Computed values

Ru3Rh3Pt (space group No. 176), 99Ru Mössbauer resonance | r²SCAN | Ru Mössbauer isomer shift with respect to ruthenium metal -0.13 mm/s | electric quadrupole interaction parameter eQV_zz for ruthenium -0.07 mm/s | electric field gradient Vzz at Ru -0.90 ×10²¹ V/m² | Ru-site field-gradient asymmetry parameter 0.58
CsRb2RuF6 (space group Pmmn), 99Ru Mössbauer spectrum | r²SCAN | Ru Mössbauer isomer shift with respect to ruthenium metal -0.75 mm/s | electric quadrupole interaction parameter eQV_zz for ruthenium -1.65 mm/s | electric field gradient Vzz at Ru -21.3 ×10²¹ V/m² | Ru-site field-gradient asymmetry parameter 0.12
La6RuRhIr2 (space group No. 146), 99Ru Mössbauer resonance | r²SCAN | Ru Mössbauer isomer shift with respect to ruthenium metal 0.13 mm/s | electric quadrupole interaction parameter eQV_zz for ruthenium -0.42 mm/s | electric field gradient Vzz at Ru -5.47 ×10²¹ V/m² | Ru-site field-gradient asymmetry parameter 0.00
Sc3Ru2RhSn3 (space group No. 189), 99Ru Mössbauer resonance | r²SCAN | Ru Mössbauer isomer shift with respect to ruthenium metal -0.28 mm/s | electric quadrupole interaction parameter eQV_zz for ruthenium 0.76 mm/s | electric field gradient Vzz at Ru 9.76 ×10²¹ V/m² | Ru-site field-gradient asymmetry parameter 0.00
Y2RuAg (space group No. 225), 99Ru Mössbauer resonance | r²SCAN | Ru Mössbauer isomer shift with respect to ruthenium metal 0.04 mm/s | electric quadrupole interaction parameter eQV_zz for ruthenium 0.00 mm/s
La8RuSn2 (space group No. 12), 99Ru Mössbauer resonance | r²SCAN | Ru Mössbauer isomer shift with respect to ruthenium metal 0.11 mm/s | electric quadrupole interaction parameter eQV_zz for ruthenium 1.01 mm/s | electric field gradient Vzz at Ru 13.0 ×10²¹ V/m² | Ru-site field-gradient asymmetry parameter 0.98
FeRu2Rh9 (space group No. 123), 99Ru Mössbauer resonance | r²SCAN | Ru Mössbauer isomer shift with respect to ruthenium metal -0.08 mm/s | electric quadrupole interaction parameter eQV_zz for ruthenium -0.06 mm/s | electric field gradient Vzz at Ru -0.82 ×10²¹ V/m² | Ru-site field-gradient asymmetry parameter 0.22
Li2RuCdH6 (space group Cm), 99Ru Mössbauer spectrum | r²SCAN | Ru Mössbauer isomer shift with respect to ruthenium metal -0.22 mm/s | electric quadrupole interaction parameter eQV_zz for ruthenium 0.62 mm/s | electric field gradient Vzz at Ru 8.03 ×10²¹ V/m² | Ru-site field-gradient asymmetry parameter 0.95
Ba2LaRuO6 (space group No. 148), 99Ru Mössbauer resonance | r²SCAN | Ru Mössbauer isomer shift with respect to ruthenium metal 0.08 mm/s | electric quadrupole interaction parameter eQV_zz for ruthenium 0.03 mm/s | electric field gradient Vzz at Ru 0.33 ×10²¹ V/m² | Ru-site field-gradient asymmetry parameter 0.07
RuPd3Pt4 (space group No. 139), 99Ru Mössbauer resonance | r²SCAN | Ru Mössbauer isomer shift with respect to ruthenium metal -0.33 mm/s | electric quadrupole interaction parameter eQV_zz for ruthenium 0.08 mm/s | electric field gradient Vzz at Ru 1.01 ×10²¹ V/m² | Ru-site field-gradient asymmetry parameter 0.61
Ti3MnRu2 (space group No. 123), 99Ru Mössbauer resonance | r²SCAN | Ru Mössbauer isomer shift with respect to ruthenium metal 0.05 mm/s | electric quadrupole interaction parameter eQV_zz for ruthenium 0.05 mm/s | electric field gradient Vzz at Ru 0.71 ×10²¹ V/m² | Ru-site field-gradient asymmetry parameter 0.00
CoRuGaAl (space group No. 216), 99Ru Mössbauer resonance | r²SCAN | Ru Mössbauer isomer shift with respect to ruthenium metal -0.39 mm/s | electric quadrupole interaction parameter eQV_zz for ruthenium -0.01 mm/s | electric field gradient Vzz at Ru -0.187 ×10²¹ V/m² | Ru-site field-gradient asymmetry parameter 0.00